First-principles data

PBEsol+DMFT gives CrWPt2 [C2/m] a calculated bandgap energy of 0.0 eV.

PBEsol predicts that MgGa₃O [#221] (remark: without LO-TO splitting) has a top zone-centre optical mode of 164 cm⁻¹.

r²SCAN gives Zr₆ZnSn [#200] a λep of 0.687 and a mean free path le of conduction electrons at 300 K of 2.422 nm.

PET-OMat-S+D3(BJ) (machine-learned potential) gives SrAl2Se4 [I422] an E_form of -1.2 eV per atom.

HSE12s predicts that Ag₂CdGeS₃Se [#8] has a B0 of 55 GPa.

MEAM (force field) gives D022 VNi₃ (+3.38% [100]/[001] shear strain) a lowest zone-center optical phonon frequency (negative if imaginary) of 128.8 cm⁻¹.

PBEsol gives PbSi₃ [#12] a DOS near EF (about ±0.4 eV) of 0.164 states/eV per atom.

rMS-RPBEl gives Rh₂CuAl₃ [#156] a cell volume per atom of 14 Å³/atom.

HSE06 predicts that CdZn₄S₃Te₂ [#160] (at 2 gigapascals) (remark: without LO-TO splitting) has a top zone-centre optical mode of 343 cm⁻¹.

PBEsol gives AlGa₄PAs₄ [#160] (at 2 gigapascals) a cell volume per atom of 22 Å³/atom.

r²SCAN gives LaCoPoO6 [P312] (+1.5% biaxial strain in the (0001) plane) a lattice constant a of 5.268 Å, a lattice parameter c of 5.168 Å, a crystallographic density Dx of 6.722 g/cm3, a mean nearest-neighbor separation of 1.990 Å, a shortest La–neighbor distance in the first coordination shell of 2.456 Å and a distance from lanthanum to the furthest atom in its first coordination sphere of 2.456 Å.

PBEsol gives PtAu₅ [#65] (biaxially strained by -3.6% in the (100) plane) a lowest zone-center optical phonon frequency (negative if imaginary) of 70.77 cm⁻¹.